wurtzite AlN (space group P63mc), Li on Al's site / DD-RSH-CAM / most positive thermodynamically stable charge state 4 e / lowest value of q among the stable charge states -2 e
wurtzite CdS (space group No. 186), copper interstitial defect / DD-RSH-CAM (remark: a lower state may be missing; this method missed its lab check) / most positive thermodynamically stable charge state 2 e / lowest value of q among the stable charge states 0.00 e
monoclinic YAl3N4 (space group No. 8), hafnium substituting for aluminum, an ordered alloy, on the 2a site with 4 N neighbours at a mean 1.95 Å / r²SCAN with HSE06 band edges (remark: a further charge may be stable; this method missed its lab check) / most positive thermodynamically stable charge state 1 e / lowest value of q among the stable charge states 0.00 e
Cl on S's site in free-standing monolayer GeS (puckered) / dielectric-dependent range-separated hybrid r²SCAN / maximum stable defect charge q_max 1 e / smallest stable q (signed) -1 e
CuAu-ordered Ga0.5Al0.5As (space group No. 115), manganese substituting for gallium, an ordered alloy / DD-RSH-CAM (remark: this method missed its lab check) / most positive thermodynamically stable charge state 0.00 e / lowest value of q among the stable charge states -1 e
tetragonal ZrSiO4 (space group No. 141), gallium substituting for zirconium / HSE (remark: a further charge may be stable; not checked against measurements) / most positive thermodynamically stable charge state 1 e
ZnInGaO4 (space group R3m), Ce on Ga's site / HSE (remark: a further charge may be stable; not checked against measurements) / most positive thermodynamically stable charge state 1 e / lowest value of q among the stable charge states 0.00 e
InP, hafnium substituting for indium / DD-RSH-CAM (remark: this method missed its lab check) / most positive thermodynamically stable charge state 1 e / lowest value of q among the stable charge states 0.00 e